First-principles data

formula, space group, case, theory, defect formation enthalpy ΔHf [eV]
Al7P6As, Imm2, "neutral P vacancy (site 1 of 3), 28-atom cell, from the pure elements", GGA-PBEsol, 3.88
Mg6Bi2N, Fm-3m, "neutral missing magnesium atom, 36-atom cell, from the pure elements", r²SCAN, -0.69